DFT results

Compound; System; Theory; Remark; Result
β-trisilicon tetranitride; H–vacancy complex (H_{i}–V_{N}), 3-fold Si-coordinated N site, mean distance 1.73 Å, total magnetic moment 0 μB for q = +2 and 1 μB for q = +1; DD-r2SCAN; one charge is never the lowest (negative U); "mass-weighted displacement ΔQ between the charge states (+2/+1) 3.32 amu^½ Å; largest displacement of an atom between the charge states (+2/+1) 0.52 Å"
H_i in a-In-Ga-Sn-O (In:Ga:Sn = 1:1:1); average over sites; HSE06; "a learned potential made the glass; probably too shallow; leaves out levels buried in the valence band, so may be too shallow"; filled Kohn-Sham level of H relative to the conduction band minimum (charge -1) -1.85 eV
amorphous In-Ga oxide (In:Ga = 1:2); "O atom (bonded to 1 In and 2 Ga; 3.44 Å from the defect) at interstitial H (charge +1; as a hydroxyl; nearest metals Ga at 2.4 Å, Ga at 2.4 Å, Ga at 3.0 Å, Ga at 3.1 Å and In at 3.4 Å)"; HSE06 on r2SCAN geometries; "such values missed their lab check; a learned potential made the glass"; quadrupole coupling C_Q of ¹⁷O -5.26 MHz
reaction of Al(C2H5)2Cl with HCl to form Al(C2H5)Cl2 and C2H6 in the gas phase; -; ωB97M-V//ωB97X-D3(BJ); this method missed its lab check on activation energies; activation enthalpy at 298 K (from separated reactants, singlet path) 1.8 kJ/mol